Calculated properties

formula, space group, lab value, functional, remark, result
Ga7NAs6, I-4m2, -, PET-OMAD-S (machine-learned potential), -, arithmetic mean of the Voigt and Reuss shear moduli 40.23 GPa; polycrystalline Young's modulus (Hill) 102.0 GPa; elastic stiffness coefficient c11 135.3 GPa; elastic stiffness coefficient c12 31.44 GPa; elastic stiffness coefficient c13 54.52 GPa; elastic stiffness coefficient c33 107.9 GPa
HgCd2Mg3Te6, P3m1, -, LDA, doubtful: it includes the strain energy of another functional's geometry, formation energy per atom -0.55 eV/atom
HfCa2S4, I4/mmm, -, HSE06, -, computed direct band gap 1.106 eV
InP, Cmc21, "InP (phase not stated): band gap = 1.34 eV (direct, optical)", HSE06, -, computed VBM–CBM gap 1.44 eV